According to r²SCAN+rVV10, a film of Ta2O5(100) (C2/c) on Cu3VS4(110) (P-43m) has a work of separation of 0.63 J/m2, a minimum interfacial distance of 1.90 Å and an interface dipole barrier of -0.10 eV.
According to r²SCAN+rVV10, a film of IrO2(110) (P4_2/mnm) on Ag2BaSnS4(001) (I222) (remark: this method failed a lab check: work of separation) has a work of separation of 1.38 J/m2.
According to r²SCAN+rVV10, the interface between Rh(001) and scheelite-structured BaWO4(001) (remark: this method failed a lab check: a work of adhesion's change between two substrates) has a work of separation of 1.02 J/m2, an adhesion work (no more than twice the surface energy of the metal) of 1.02 J/m2 and a contact angle of 132 degrees.
According to r²SCAN+rVV10, a film of Zr(0001) (P6_3/mmc) on InVO4(010) (Cmcm) (remark: this method failed a lab check: work of separation) has a work of separation of 4.04 J/m2.
At the r²SCAN+rVV10 level, R-3m NaTlO2(10-14) on F-43m InSb(100) shows a work of separation of 0.73 J/m2, a minimum interfacial distance of 2.13 Å and an interface dipole barrier of -0.64 eV.
At the r²SCAN+rVV10 level, a film of BeO2H2(001) (P2_12_12_1) on BAs(110) (F-43m) shows a work of separation of 0.99 J/m2, a minimum interfacial distance of 1.52 Å and an interface dipole barrier of -1.85 eV.
According to r²SCAN+rVV10, the interface between Tl(0001) and CrB-structured YSi(111) has a work of separation of 1.13 J/m2, an adhesion work (no more than twice the surface energy of the metal) of 0.94 J/m2, a contact angle of 0 degrees and an interfacial distance of 2.51 Å.
According to r²SCAN+rVV10, Fm-3m NiSi2(111) on Fm-3m Xe(111) (remark: this method failed a lab check: work of separation) has a work of separation of 0.18 J/m2.